DFT results

Formula; Symmetry; Functional; Volume [Å³ per atom]
monoclinic Sr2Zn4Ga; P2_1/m, No. 11; DFT-r2SCAN; 22
tetragonal Au6In; P4/mmm, No. 123; DFT-r2SCAN; 19
orthorhombic KAc2I7; Cmmm, No. 65; r2SCAN+rVV10; 54
tetragonal CaPd2Zn9; I4_1/amd, No. 141; DFT-r2SCAN; 16
MgZnGe; P4/nmm; DFT-r2SCAN; 18
hexagonal Ca3MnAl3Si2; P-62m, No. 189; DFT-r2SCAN; 20
Sc4AlN3; P63/mmc; DFT-r2SCAN; 14
orthorhombic CaEuRh2Sn4; Amm2, No. 38; DFT-r2SCAN; 23